{"formula": "Zr4N3 (100)", "sg": "I4/mmm, No. 139", "case": "11.4 Å film", "xc": "HSEsol", "remark": "doubtful: it includes the strain energy of another functional's geometry", "surface formation energy [J m⁻²]": 1.75}
{"formula": "HgCdZn2Te2Se2", "sg": "C2, No. 5", "xc": "PBEsol+D3", "theoretical electronic band gap [eV]": 0.46}
{"formula": "Co9MoTa2 (0001)", "sg": "P-3m1, No. 164", "case": "18.6 Å film", "xc": "r2SCAN+rVV10", "work function [eV]": 5.17}
{"formula": "6R-TaSe2", "xc": "HISS", "average DOS within approximately ±0.4 eV of the Fermi level [states/eV per atom]": 0.445}
{"formula": "CuLaBaS3", "sg": "Pnma, No. 62", "case": "arsenic atom occupying a sulfur lattice site (As_S) (site 1 of 3), 1 in 24", "xc": "r2SCAN+D4", "theoretical widest gap in the density of states around EF [eV]": 0.979, "theoretical energy gap between occupied and unoccupied states [eV]": 0.124}
{"formula": "Mo8VNbSi6", "sg": "C2, No. 5", "case": "neutral silicon vacancy (Vac_Si) (next to 8 Mo, 1 Nb and 1 V), 32-atom cell", "xc": "DFT (r2SCAN)", "average outward movement of the atoms coordinating the defect site [Å]": -0.040, "maximum host-atom displacement Δr_max [Å]": 0.156}
{"formula": "PbLiCsSe2 (010)", "sg": "C2/m, No. 12", "case": "9.0 Å film", "xc": "DFT (LDA)", "theoretical electronic band gap [eV]": 2.02}
{"formula": "TiTa2C2Si", "sg": "I4mm, No. 107", "xc": "DFT (r2SCAN)", "cell length a [Å]": 3.025, "unit-cell edge length c [Å]": 17.88}
{"formula": "PbPtHf2", "sg": "P4/mmm, No. 123", "xc": "DFT-PBEsol", "average DOS within approximately ±0.4 eV of the Fermi level [states/eV per atom]": 0.834, "shear modulus (VRH average) [GPa]": 35.10, "Hill Young's modulus EH [GPa]": 97.36, "ΔH_mix relative to Hf3Pb (Pm-3m) and Pt3Pb (Pm-3m) [meV atom⁻¹]": -314.4, "Poisson's ratio (Hill)": 0.387, "isotropic aggregate VP [km s⁻¹]": 3.431}
{"formula": "NiKCs3O4", "sg": "Cm, No. 8", "xc": "hybrid DFT (HSE06)", "volume [A^3/atom]": 23.1}
{"formula": "PtRhMo2", "sg": "Pmm2, No. 25", "case": "neutral platinum on the rhodium site (Pt_Rh), 32-atom cell", "xc": "DFT-PBEsol", "average DOS within approximately ±0.4 eV of the Fermi level [states/eV per atom]": 0.622}
{"formula": "Bi2CuY", "sg": "P4/nmm, No. 129", "xc": "DFT-PBEsol", "volume [A^3/atom]": 23.8}